La₇RuPt₄ in No. 8 by r²SCAN → lattice parameter a 13.88 Å, unit-cell parameter b 4.143 Å, cell length c 12.62 Å
Mo5RuAl2 in P-4m2 by r²SCAN → lattice parameter a 4.914 Å, cell length c 4.940 Å
hexagonal TaB₂, tantalum-site hafnium, site fraction 1/8 by r²SCAN → lattice parameter a 3.095 Å, cell length c 3.325 Å, ⟨d⟩ from the doped site to its 12 NNs 2.450 Å, change in average atomic volume 0.892 %
PtPdNi₂ in No. 166, nickel-site cobalt (next to 9 Ni and 3 Pd), with 25% cobalt by GGA-PBEsol → lattice parameter a 2.647 Å, cell length c 50.99 Å, ⟨d⟩ from the doped site to its 12 NNs 2.577 Å, change in average atomic volume 0.097 %
SnGe in No. 160, tin-site aluminum (site 1 of 4), site fraction 1/16 by r²SCAN → lattice parameter a 4.313 Å, cell length c 42.36 Å, ⟨d⟩ from the doped site to its 4 NNs 2.558 Å, change in average atomic volume -1.291 %
Ba3Au4Al4 in I-42m by r²SCAN → lattice parameter a 8.208 Å, cell length c 8.208 Å
SrAuSbSe₃ in No. 11 by GGA-PBEsol → lattice parameter a 8.175 Å, unit-cell parameter b 4.000 Å, cell length c 9.627 Å, calculated density 7.187 g/cc, mean NN distance 2.720 Å, interaxial angle β in the conventional cell 109.2 degrees
Ba₃Mg₃In₂Ge in No. 189 by GGA-PBEsol → lattice parameter a 8.447 Å, cell length c 4.573 Å, calculated density 4.626 g/cc, mean NN distance 3.216 Å, average nearest-neighbor distance around Ge (CN = 9) 3.140 Å